{"formula": "TbLaTe6", "case": "isolated sheet, under an in-plane biaxial strain of -0.8%", "xc": "PBEsol", "magnetization M [μB/atom]": 0.75}
{"formula": "D022 VPd3", "sg": "I4/mmm", "case": "(001) biaxial strain, ε = +2.4%", "xc": "revPBE", "magnetization M [μB/atom]": 0.22}
{"formula": "ScFeGe", "sg": "P-62m", "case": "spins alternating (0001) planes", "xc": "LDA", "magnetization M [μB/atom]": 0.00}
{"formula": "KPrH2", "sg": "P-3m1", "xc": "PBEsol", "magnetization M [μB/atom]": 0.64}
{"formula": "Sr2FeO2Br2", "sg": "I4/mmm", "xc": "LDA", "magnetization M [μB/atom]": 0.51}
{"formula": "CoGe", "sg": "Pm-3m", "case": "with the lattice vectors of RuGe", "xc": "PBEsol", "magnetization M [μB/atom]": 0.44}
{"formula": "La2TiVS6", "sg": "Fm-3m", "xc": "PBE", "magnetization M [μB/atom]": 0.16}
{"formula": "NaTlMnO4", "sg": "Cmcm", "xc": "r2SCAN", "magnetization M [μB/atom]": 0.00}
{"formula": "Mn2HfSnO6", "sg": "R3", "xc": "LDA+U", "magnetization M [μB/atom]": 0.00}
{"formula": "CrNbO4", "sg": "I-4m2", "case": "(110)-plane biaxial strain: +1%, cell clamped out of plane", "xc": "r2SCAN+rVV10", "magnetization M [μB/atom]": 0.50}
{"formula": "MnZnO2", "sg": "P3m1", "case": "(0001) biaxial strain, ε = +3%", "xc": "PBE+U", "magnetization M [μB/atom]": 1.25}
{"formula": "MnFeGaAs", "sg": "P21", "case": "+2.25% biaxial strain in the (010) plane", "xc": "r2SCAN", "magnetization M [μB/atom]": 1.07}
{"formula": "Ba2FeTaO6", "sg": "P4/mmm", "xc": "revPBE", "magnetization M [μB/atom]": 0.43}
{"formula": "Na2CoRe2O8", "sg": "P-1", "xc": "r2SCAN", "magnetization M [μB/atom]": 0.23}
{"formula": "MnAuP", "sg": "P-62m", "xc": "PBEsol", "magnetization M [μB/atom]": 1.10}
{"formula": "Rb2VW3O12", "sg": "Cm", "xc": "PBE+U", "magnetization M [μB/atom]": 0.06}